{"formula": "TiSnBa2O6", "sg": "No. 123", "case": "+1% biaxial strain parallel to (110), zero out-of-plane strain", "xc": "rigid-ion Morse (force field)", "strain-induced change in total energy [meV per atom]": 3.133, "average in-plane stress (σxx + σyy)/2 (tensile > 0) [GPa]": 3.643}
{"formula": "ScYN2", "sg": "No. 123", "xc": "DFT-PBEsol", "enthalpy of formation [eV/atom]": -1.91}
{"formula": "In2AlGaO6", "sg": "R3", "case": "+1.5% shear strain between [1-100] and [0001]", "xc": "MACE-MPA-0 (machine-learned potential)", "strain-induced change in total energy [meV per atom]": 0.560, "shear stress [GPa]": 1.085}
{"formula": "tetragonal ZrOS", "sg": "P4/nmm", "case": "-1% uniaxial strain along [110]", "xc": "PBE0", "calculated band gap [eV]": 2.20}
{"formula": "Sn2GeSi", "sg": "No. 156", "case": "+2% [0001] uniaxial strain", "xc": "DFT-PBE", "unit cell dimension a [Å]": 4.265, "lattice constant c [Å]": 7.387, "density [g/cm3]": 4.825, "mean nearest-neighbour distance [Å]": 2.626, "shortest Ge–X distance (X in the first shell) [Å]": 2.565, "longest Ge bond length in the first coordination shell [Å]": 2.723}
{"formula": "Sb2Se3", "case": "sheet, +2% biaxial strain in its plane", "xc": "DFT-PBE", "conduction band minimum below the vacuum level [eV]": 4.61}
{"formula": "MnVB4", "sg": "No. 47", "case": "biaxially strained by -1.2% in the (100) plane", "xc": "DFT-PBE", "unit cell dimension a [Å]": 3.013, "unit cell dimension b [Å]": 2.969, "lattice constant c [Å]": 5.097, "density [g/cm3]": 5.431, "mean nearest-neighbour distance [Å]": 1.889, "shortest Mn–X distance (X in the first shell) [Å]": 2.246}
{"formula": "Sn3S2Se4", "sg": "No. 156", "case": "+0.75% [1-100] uniaxial strain", "xc": "LAK", "calculated band gap [eV]": 1.18}
{"formula": "TiSiC2", "sg": "No. 156", "xc": "DFT-r2SCAN", "volume per atom [Å^3/atom]": 11.7}
{"formula": "Sn2Al2Ni7", "sg": "No. 187", "xc": "DFT-PBE", "volume per atom [Å^3/atom]": 13.6}
{"formula": "Ge3Si", "sg": "No. 160", "case": "biaxially strained by +1.2% in the (11-20) plane", "xc": "DFT-PBEsol", "remark": "doubtful: the gap is so narrow that the bands may be crossed or inverted", "calculated band gap [eV]": 0.10}
{"formula": "AuLiS", "sg": "No. 194", "xc": "BLYP", "lowest Γ-point phonon frequency excluding acoustic modes (imaginary reported as negative) [cm-1]": -135.7}